At the PBEsol level, orthorhombic ZnGaNO (space group Pca21) (uniaxial strain ε = -1.5% along [100]) shows a hole mass (harmonic mean over directions) of 0.434 m_e, an energy relative to the unstrained cell of 1.697 meV/atom and a uniaxial stress, positive in tension of -2.987 GPa.
At the MVS level, orthorhombic POCl3 (space group Pmn21) (remark: doubtful) shows a hole mass (harmonic mean over directions) of 2.912 m_e.